GGA-PBEsol predicts that Ag3Hg2In3Te6Se2 [P1] has an average volume per atom of 31.9 Å³ per atom. mBEEF gives S substituting for Bi in La2AsBi [R-3m] (1 in 7) (remark: doubtful: the average over energy may be far from the value at the Fermi level itself, and can even change the other way) a mean density of states in a window of roughly ±0.4 eV centred on E_F of 0.180 states/eV per atom. PET-OMat-S (machine-learned potential) gives monoclinic ordered BaZn1.5Hg0.5AlGe [C2] a heat of formation of -0.35 eV per atom. r²SCAN gives the neutral Cr self-interstitial in cubic La2CrGa6 [Fm-3m] (periodic cell with 36 atoms) (remark: not the ground state; doubtful) a mean density of states in a window of roughly ±0.4 eV centred on E_F of 0.380 states/eV per atom, a spin polarisation near the Fermi level of 2.63 %, a total spin magnetic moment of the cell of 6.947 μ_B and a max. atomic spin moment m_s of 2.892 μ_B. HSE gives the (100) face of orthorhombic KNa2P [Pmmn] (9.8 Å thick) an E_surf of 0.44 J/m2. r2SCAN+rVV10 predicts that Ti substituting for Sn (site 2 of 2) in NbMoSn2S8 [Pmm2] (1 in 4) has a mean density of states in a window of roughly ±0.4 eV centred on E_F of 0.418 states/eV per atom. AM05 predicts that orthorhombic Ni4AuZn3 [Pmma] has a mean density of states in a window of roughly ±0.4 eV centred on E_F of 0.616 states/eV per atom. HSE predicts that the (110) face of tetragonal MoRu2Si [P4/mmm] (4.0 Å thick) has a work function φ of 4.71 eV.